Simulation summary

1. Ni2LuYSb2 (space group P-4m2), SL with (m, n) = (1, 1): PBEsol (remark: doubtful: the gap is so narrow that the bands may be inverted) hole mass (harmonic mean over directions) 0.247 m_e
2. Ag2Ba2O3 (space group C2/m): r2SCAN (remark: doubtful) hole mass (harmonic mean over directions) 1.853 m_e
3. SnGe2O6 (space group P-31m): r2SCAN (remark: doubtful) hole mass (harmonic mean over directions) 2.435 m_e
4. LuYO3 (space group P21/m): N12 (remark: doubtful) hole mass (harmonic mean over directions) 1.494 m_e
5. YScInN3 (space group P2/m): PBEsol (remark: doubtful) hole mass (harmonic mean over directions) 0.415 m_e
6. CaPbWO6 (space group P312): AM05 hole mass (harmonic mean over directions) 3.953 m_e
7. Lu2Ba2O5 (space group P4/mmm): LDA (remark: doubtful) hole mass (harmonic mean over directions) 0.921 m_e
8. MgHgS2 (space group Pmn21): r²SCAN+SOC (remark: doubtful) hole mass (harmonic mean over directions) 0.670 m_e